Calculated properties

Q: What does r2SCAN molecular dynamics give for one impact of a neutral 25 eV Ar atom on p(2×2) asymmetric-dimer model of clean Si(100) (tilted 75° from normal incidence, impact parameter 1.56 Å relative to the outermost Si and 1.55 Å relative to Si 0.7 Å under the top, 0 K, depth referenced to the highest host atom (negative above)) (remark: one trajectory, not a mean)?
A: The PE gain (t = 1.2 fs) is 0.00 eV, the PE gain (t = 7.1 fs) is 0.00 eV, the PE gain (t = 13 fs) is -0.01 eV, the PE gain (t = 18.9 fs) is -0.03 eV, the PE gain (t = 24.8 fs) is -0.04 eV and the PE gain (t = 30.7 fs) is 0.03 eV.

Task: estimate the r2SCAN molecular dynamics result for one impact of a neutral 25 eV Ar atom on β-Si$_3$N$_4$(0001) with 6.0 NH$_2$ and 6.0 NH per nm² after 4.0 NH$_2$ per nm² were exchanged for F (incidence: normal, impact parameters: 1.43 Å (F, 0.2 Å deep) and 1.64 Å (H, 0.8 Å deep), slab temperature: 0 K, depth origin: topmost host atom, positive downward) (remark: one trajectory, not a mean).
Answer: PE gain (t = 1.2 fs) -0.03 eV, PE gain (t = 7.1 fs) 0.09 eV, PE gain (t = 13 fs) 1.07 eV, PE gain (t = 19 fs) 4.21 eV, PE gain (t = 26.9 fs) 8.43 eV and PE gain (t = 31.4 fs) 11.42 eV

Task: estimate the r2SCAN molecular dynamics result for the recoil ejection of Al from the surface of clean Al(100) (kick along the outward normal to Al, 12 Al-Al bonds to the surface, 2.03 Å below the highest atom, 1.27 nm² cell at 0 K, one trajectory at 12.36 eV recoil).
Answer: PE gain (t = 51.96 fs) 4.25 eV, PE gain (t = 60.12 fs) 5.02 eV, PE gain (t = 70.64 fs) 6.79 eV, PE gain (t = 80.14 fs) 7.64 eV, PE gain (t = 92.55 fs) 7.04 eV and PE gain (t = 106.24 fs) 7.64 eV

Task: estimate the r2SCAN molecular dynamics result for the recoil ejection of F from the surface of rearranged form of fluorinated wurtzite ZnO(10-10), with F (F sitting 1.93 Å below the top atom, 3-fold coordinated to substrate Zn, one run after a 7.238 eV kick straight out along the normal, lateral cell area 1.34 nm², 0 K).
Answer: PE gain (t = 6.35 fs) 0.46 eV, PE gain (t = 13.07 fs) 1.59 eV, PE gain (t = 19.28 fs) 2.74 eV, PE gain (t = 27.92 fs) 4.02 eV, PE gain (t = 38.43 fs) 5.05 eV and PE gain (t = 49.03 fs) 5.58 eV

Task: estimate the r2SCAN molecular dynamics result for the recoil ejection of GeO from the surface of O/Ge(100) at a coverage of 1.6 nm⁻² (substrate initially bare with p(2×2) buckled dimers) (collective kick of the GeO unit (shared ligands in) along the surface normal, outward, 3 Ge–Ge, 1 Ge–O and 1 O–Ge bonds to the surface, Ge at −0.82 Å relative to the highest atom, 1.28 nm² cell, 0 K, one 6.565 eV trajectory).
Answer: PE gain (t = 180.13 fs) 5.16 eV and PE gain (t = 237.76 fs) 5.16 eV

Q: What does r2SCAN molecular dynamics give for one impact of a neutral 50 eV Ar atom on bare Si0.5Ge0.5(100), with buckled dimers (p(2×2)) (incident along the normal, on a line that passes 0.80 Å from Ge at the top and 1.81 Å from Ge 1.5 Å below the top, slab at 0 K, depths below the host's highest atom, negative above it) (remark: one trajectory, not a mean)?
A: The PE gain (t = 316.9 fs) is 26.96 eV and the PE gain (t = 652.9 fs) is 21.77 eV.

Task: estimate the r2SCAN molecular dynamics result for the recoil ejection of HfCl from the surface of hydroxylated monoclinic HfO2(001), with 7.6 bridging OH per nm², then modified (OH replaced by Cl: 1.9 per nm²) (kick along the outward normal to the group HfCl as a whole, which has 5 Hf-O bonds to the surface and whose Hf lies 2.25 Å below the highest atom, 1.06 nm² cell at 0 K, one trajectory after a recoil of 20.37 eV) (remark: may be off, as the trajectory didn't conserve energy well).
Answer: PE gain (t = 301.93 fs) 13.06 eV

Task: estimate the r2SCAN molecular dynamics result for one impact of a neutral 25 eV Ar atom on low-quartz SiO$_2$(0001) with 2.8 HF per nm² in addition to 9.7 geminal silanols per nm² (θ = 0°, aim point 0.1 Å from the topmost Si atom, impact parameters 1.57 Å to H at 1.6 Å above the top and 1.78 Å to O at 1.6 Å above the top, T = 0 K, depth positive below the host's topmost atom and negative above) (remark: the total energy wasn't well conserved; one trajectory, not a mean).
Answer: PE gain (t = 1.2 fs) -0.02 eV, PE gain (t = 7.1 fs) 0.07 eV, PE gain (t = 13 fs) 0.64 eV, PE gain (t = 19 fs) 2.04 eV, PE gain (t = 25.2 fs) 2.85 eV and PE gain (t = 31.6 fs) 5.57 eV